First-principles data

orthorhombic NaAtO2F2 (Cmcm, No. 63) by DFT-r2SCAN → main component Vzz of the EFG tensor at O 13.5 ×10²¹ V/m², EFG asymmetry (O) 0.02, magnitude of the O quadrupole coupling constant 8.38 MHz, highest NQR transition frequency for O 2.52 MHz, main component Vzz of the EFG tensor at F 11.0 ×10²¹ V/m², EFG asymmetry (F) 0.15
tetragonal Cs2HgSBr6 (I4/mmm, No. 139) by DFT-HSE06 → calculated minimum vertical gap between the valence and conduction bands 2.23 eV, calculated energy gap including spin-orbit interaction 2.00 eV, calculated direct band gap with SOC 2.23 eV
trirutile Cr2WO6 by GW (G0W0 from r²SCAN) → calculated minimum vertical gap between the valence and conduction bands 2.24 eV, calculated energy gap including spin-orbit interaction 1.99 eV, VBM quasiparticle weight Z 0.69, Z_CBM 0.74
tetragonal VRhIr6 (P4/mmm, No. 123) by DFT-r2SCAN → G-modulus 216 GPa, elastic modulus (E) 538 GPa, Poisson's ratio (μ) 0.24, volumetric mass density 19.5 g cm⁻³, bulk modulus 350 GPa, universal elastic anisotropy (AU) 0.26
Ac2MgZrO6 (P21/c) by DFT-r2SCAN → main component Vzz of the EFG tensor at Mg -0.102 ×10²¹ V/m², EFG asymmetry (Mg) 0.90, magnitude of the Mg quadrupole coupling constant 0.489 MHz, highest NQR transition frequency for Mg 0.131 MHz, main component Vzz of the EFG tensor at Ac -24.2 ×10²¹ V/m², EFG asymmetry (Ac) 0.28
monoclinic NbTeSe4 (C2/c, No. 15) by r²SCAN+rVV10 → reflectance (λ = 450 nm) 41 %, reflectance (λ = 550 nm) 45 %, reflectance (λ = 633 nm) 46 %, reflectance (λ = 650 nm) 47 %
tetragonal Hf3FeRu4 (P4/mmm, No. 123) by DFT-r2SCAN → ε″ (interband, 3 eV) 21, ε″ (interband, 5 eV) 12
Rb3CeBi2S6 (C2/m) by r²SCAN+rVV10 → total magnetic moment per atom 0.08 μB/atom
Hf2NiCu3In2 (P3m1) by DFT-r2SCAN → average volume of hafnium atoms by Bader partitioning 14.8 Å³, average volume of nickel atoms by Bader partitioning 15.6 Å³, average volume of copper atoms by Bader partitioning 15.3 Å³, average volume of indium atoms by Bader partitioning 19.2 Å³
Na2PbCeSe4 (P2/m) by r²SCAN+rVV10 → m* of holes at 3° from the normal to (001) 0.51 m_0, mh* along b 1.9 m_0, hole eff. mass (3° from a) 3.6 m_0
Rb2K2ZnBi2 (R-3m) by r²SCAN+rVV10 → atomic volume 45.7 Å^3/atom
orthorhombic Pb2BiAuTe2S3 (Pmmn, No. 59) by r²SCAN+rVV10 → partial DOS of Te 5p states at EF per eV and Te atom 0.23, partial DOS of S 3p states at EF per eV and S atom 0.007